Simulation summary

amorphous oxide with a metal composition of In:Ga:Zn = 1:2:1, O atom (bonded to 2 Ga and 1 Zn; 3.37 Å from the defect) at an O vacancy holding one H (charge -1; as H on metal; the missing O was bonded to 2 Ga and 1 Zn; nearest metals Ga at 1.4 Å, Ga at 2.1 Å, Zn at 2.6 Å, Ga at 2.9 Å and Ga at 3.1 Å) by r²SCAN (remark: not checked against measurements; a learned potential made the glass; it may ionize in a larger cell; metals trap two of the electrons, and in HSE06 such forms are almost never as stable as charge +1; without the cell's charged background, about 0.2 eV higher per unit of positive charge; with the core hole its sign may differ) → O 1s XPS binding energy shift (initial-state approximation) referenced to the mean of all O sites in the defect-free film 0.31 eV, initial-state ΔBE(O 1s) vs. the same atom without the defect 0.05 eV
scission of Si₃H₈* into SiH₃SiH₂* and SiH₃* on Si-terminated MoSi₂ (112) in its tetragonal form, precovered with 6.5 Br atoms per nm², A = 1.24 nm² by harmonic transition-state theory on r2SCAN+rVV10//rev-vdW-DF2 (remark: the same calculation in rev-vdW-DF2 missed its lab check on clean surfaces' barriers; the layer has a lower arrangement that the search missed; the barrier may be too high, as the path starts above the reactants' lowest state; the surface itself rearranges; the layer rearranges into a higher form than its reference, and a lower one may exist) → decadic logarithm of the reactive sticking coefficient at 300 °C in the absence of blocking by the layer -18.0
chlorinated rutile TiO2(110), with 2.6 terminal Cl and 2.6 bridging Cl per nm², O atom (bonded to Ru, and to Ti of the surface; one of 2 alike) of intact adsorbed RuO4, at a coverage of 0.87/nm² by r2SCAN ΔSCF on r2SCAN+rVV10 geometries (remark: not checked against measurements) → initial-state component of the O 1s binding energy shift with respect to O bound to Ru in gaseous RuO₄ 1.24 eV
XeF2 adsorbed on bare MgO(100), coverage 0.71 per nm², reacted: split into Xe (unbound) and 2 × F (on Mg), 2 Xe-F bonds opened by ωB97M-V//r2SCAN+rVV10 (remark: not checked against measurements; other products may be lower) → E_ads for reactive adsorption from the gas phase (negative if exothermic) -1.45 eV
hydroxylated monoclinic ZrO2(-111), with 4.5 bridging OH per nm², B atom (bonded to 3 F, and to O of the surface) of intact adsorbed BF3, coverage 0.75 per nm² by HSE06 ΔSCF on r2SCAN+rVV10 geometries (remark: its lab check passed, but had no case like this; a bond of the surface opens) → B 1s core ionization energy (relative to the vacuum level of the surface with no adsorbate, calibrated using one experimental peak) 199.00 eV
H at an O vacancy site in amorphous In Si oxide with In and Si in the atomic ratio 14:1 by HSE06 (remark: a learned potential made the glass; not checked against measurements; in r2SCAN it would probably ionise first at some sites) → σ_sites of the minimum single-hop barrier for H moving from a metal to a hydroxyl, q = +1 0.23 eV, standard deviation of the easiest single hop's barrier height over sites, for H hopping from metal to metal in charge state +1 0.28 eV
β-Si3N4(0001) with 6.0 OH and 6.0 NH per nm², band of the Si-O stretch of OH bonded to Si (mixed with the antisymmetric Si-N stretch of NH bonded to two Si; one mode per cell) at the reacting site after the step O-H* + HfCl4 → O-HfCl3* + HCl, 1.5 nm² cell by r2SCAN+rVV10 (remark: the product may have lower forms) → mean length of the bonds involved in the stretch 1.635 Å, Cartesian spring constant between the bonded atoms along the internuclear axis 25.7 eV/Å², proportion of the band due to the named motion 72 %
4H-SiC, pair made of interstitial N and a Ti atom occupying a Si lattice site, 4H host, defect with charge +2 and Cs point-group symmetry by HSE06 at r2SCAN's lattice → N–C bond length at the defect 1.252 Å
clean (10-10)-oriented GaN surface, Si atom (in SiH3; bonded to 3 H, and to N of the surface) of reacted SiH4 (split into SiH3 (on N) and H (on Ga)), at a coverage of 1.01/nm² by HSE06 ΔSCF on r2SCAN+rVV10 geometries (remark: its lab check passed, but had no case like this; other products may be lower) → Si 2p3/2 core ionization energy (relative to the vacuum level of the surface with no adsorbate, calibrated using one experimental peak) 106.20 eV
first transition state in the aqueous cleavage of the Si-O bond of Si(NH2)(OH)2-OSiH3 (a cluster model of silicon oxynitride) by F⁻ with NH4⁺, 3 further explicit waters, etchant at 1 mol/L, its parts already together, associative path; at this point: Si-F forms by ωB97M-V/SMD//B3LYP-D4 → WBI of the Si–O bond to the leaving group 0.64, net atomic charge of the silicon centre from intrinsic atomic orbitals 1.86 e, IAO charge q(O) of the leaving atom -1.03 e, Wiberg bond index of the forming Si–F bond 0.20
amorphous Ga-Zn mixed oxide with a molar Ga-to-Zn ratio of 5:1, O atom (bonded to 2 Ga at 1.77 Å), no defects, quench #3 by r²SCAN (remark: such values missed their lab check; a learned potential made the glass) → ¹⁷O QCC (C_Q) 5.39 MHz, EFG tensor asymmetry 0.50
cubic Y₂O₃, Ir atom occupying an Y lattice site, Wyckoff 8a site, 6-fold coordinated by O, mean neighbour distance 2.28 Å by r²SCAN (remark: this charge state isn't settled) → d_min(Ir–O), q = -3 2.01 Å, displacement of Ir from the lattice site in charge state -3 1.30 Å
reaction 3 Cu(P(CH3)3)Cp(g) + 4 Al(CH3)3(g) → Cu3Al(s) + 3 AlCp(g) + 3 P(CH3)3(g) + 12 CH3(g) by ωB97M(2) with measured sublimation enthalpies and rev-vdW-DF2's formation energy of the solid (remark: the same calculation in ωB97M-V missed its lab check) → ΔHr at 298 K 22.96 eV
tetragonal P42/nmc ZrO₂ with Sn substituting 6.25% of the cations, lattice-matched to the polar phase's (111) plane under -2% biaxial strain, own minimum-energy orientation, cation disorder from a single Zr₃₀Sn₂O₆₄ SQS by r2SCAN+rVV10 (remark: not checked against measurements) → minimum pseudocubic lattice parameter 5.071 Å, intermediate edge length of the pseudocubic cell 5.079 Å, largest pseudocubic lattice parameter 5.227 Å
N adatom defect in free-standing monolayer WSi₂N₄ by HSE06 (remark: not checked against measurements) → E^f[D^0] with N₂(g) as the reservoir 4.89 eV
Mo-O bond breaking by F⁻(aq) in MoO₃ modeled as a MoO₂(OH)-OMoO₂OH cluster, no extra explicit H2O, [etchant] = 1 M, pathway where the new group coordinates to the metal first by r2SCAN-D4/SMD//B3LYP-D4 (remark: this method missed its lab check; the change with temperature is unreliable; the vibrations don't confirm a saddle; the metal has fewer neighbors than in many solids, so may react far more easily than its film; the metal may hold too few waters; with so few waters the barrier may be far off; ωB97M-V's barriers on metals are below measured ones; forms with a further bridge, which can be much lower, were left out) → log10(k_Eyring/s⁻¹) per bond at 80 °C with 1 mol/L etchant 9.9
MoCl5 adsorbed on Mo(110) precovered with 10.7 CO per nm², 1.12 nm² cell by r2SCAN+rVV10//rev-vdW-DF2 (remark: the same calculation in rev-vdW-DF2 missed its lab check on clean surfaces; an adsorbed state may be short-lived; only a state on top of the layer, and a chemisorbed one may have been missed; it may split as it lands) → adsorption energy (negative values indicate binding) -0.37 eV
dissociation of adsorbed Ir(CH₂CHCH₂)₃ into adsorbed Ir(CH₂CHCH₂)₂(CH₂CHCH) and H on CH₂CHCH₂-precovered Ir(111) (3.1 CH₂CHCH₂ per nm²), A = 1.61 nm² by harmonic transition-state theory on r2SCAN+rVV10//rev-vdW-DF2 (remark: the same calculation in rev-vdW-DF2 missed its lab check on clean surfaces' barriers; the barrier may be far too high, as the path may not begin at the reactant's lowest pose; any barrier to entering the layer is left out; may be too fast, as any rise to the separated fragments isn't counted) → decadic logarithm of the reactive sticking coefficient at 300 °C in the absence of blocking by the layer 0.0
Mo₅Si₃ thermal ALD with alternating MoF₆ and SiH₂I₂ pulses, MoF₆ first, on Si-terminated Mo₅Si₃(110), doses: 10 Pa for 2 s then 100 Pa for 10 s, with 5 s purges by a mean-field microkinetic model on r2SCAN+rVV10//rev-vdW-DF2 (worse than guessing on published processes) (remark: this model missed its lab check; some by-products' volatility is assumed; saturation is unsure, as dense layers rebuild the surface; no growth of Mo5Si3; that may be false, as this functional puts deposition too far uphill; the amount may depend on the film's assumed reach) → net number of Mo atoms deposited per unit area per cycle at 200 °C 0.00 atoms/nm², net number of Si atoms deposited per unit area per cycle at 200 °C 0.00 atoms/nm², net number of Mo atoms deposited per unit area per cycle at 300 °C 0.075 atoms/nm², net number of Si atoms deposited per unit area per cycle at 300 °C 0.15 atoms/nm²
hydrogen in-diffusion at Pd(111), adsorbed hydrogen at 10.1 atoms per nm² (6 per cell), only the most loosely bound atom leaving the adlayer, from its most favorable surface site to its most favorable site at most 2.15 Å below the surface by BEEF-vdW on rescaled rev-vdW-DF2 geometries (remark: not checked against measurements) → overall activation energy (no ZPE) 0.34 eV
protonolysis reaction SiCl₃OH(g) + H₂O(g) → SiCl₂(OH)₂(g) + HCl(g) by ωB97X-D3(BJ) → length of the reacting Si–Cl bond in the first reactant 2.01 Å, Mayer bond order of the reacting Si-Cl bond in the first reactant 1.25, Hirshfeld atomic charge on silicon in reactant 1 0.40 e, r(H-O) for the reacting bond of reactant 2 0.96 Å, Mayer bond order of the reacting H-O bond in the second reactant 1.00
gas-phase dissociative electron attachment e⁻ + CoCp(C2Me2) → CoCp⁻ + MeC≡CMe, C2Me2: 2-butyne by PBE0-D3(BJ)//ωB97X-D3(BJ) (remark: not checked against measurements; a ground state's spin is unsure; a structure keeps a stray imaginary mode) → thermodynamic threshold (T = 0 K) 1.29 eV
α-cristobalite SiO₂(101) surface with 4.9 single silanol groups per nm², band of the rock of CH3 bonded to Si (the lower in wavenumber of 2 such; one mode per cell) at the reacting site after the step O-H* + SiMe3(NEt2) → O-SiMe2(NEt2)* + CH4, simulation cell of 1.6 nm² by PBEsol (remark: not checked against measurements; the product may have lower forms) → infrared intensity I⊥ (per cell, field perpendicular to the surface plane) 1.3 km/mol
oxygen-vacancy–nitrogen complex near the interface of an amorphous Hf₀.₅Zr₀.₅O₂ film on amorphous SiO₂, d_int = 1.2 Å (in a-Hf₀.₅Zr₀.₅O₂, from interface #1) by HISS (remark: one site in one model; the defect moves or rebonds away from this site; includes a wider rearrangement of the stack; an unsure charge correction; the same calculation in HSE06 missed its lab check) → (+4/-1) charge transition level above the a-Hf₀.₅Zr₀.₅O₂ VBM 2.83 eV